- orthorhombic Na2AuBi in Cmcm: r2SCAN V/N 26.7 Å³ per atom
- monoclinic Cs4Fe2O5 in C2/c: HSE06 calculated E_g (direct) 3.88 eV, density 4.79 g/cm3, E_hull (compound itself excluded from the hull) -10 meV/atom
- TbSe2 in P4/nmm: r2SCAN B_0 83 GPa
- monoclinic Zn16Si7CO40 in Cm: r2SCAN G-modulus 32 GPa, elastic modulus 88 GPa